First-principles data

| Compound | Symmetry | System | Theory | Remark | ¹⁹F hyperfine A-tensor eigenvalue with the smallest absolute value [MHz] | ¹⁹F hyperfine A-tensor eigenvalue with the second-largest absolute value [MHz] | Largest-magnitude principal value of the ¹⁹F hyperfine tensor [MHz] | Core-polarization contribution to the isotropic ¹⁹F hyperfine constant [MHz] |
|---|---|---|---|---|---|---|---|---|
| HfO2 | Pca21, #29 | F on the O site paired with La on the Hf site, charge -1, spin 1/2, on the O site with 3 Hf at a mean 2.10 Å, about C1 symmetry, nucleus: F with 2 Hf at 2.15 to 2.17 Å and 1 La at 2.47 Å, part of the defect, 2.15 Å from the atom with the most spin | HSE06 | this charge is never the stable one; the electron may be partly the host's own; in a test radical the isotropic part was over 25% off the all-electron value | 4.66 | -5.70 | -7.37 | -0.69 |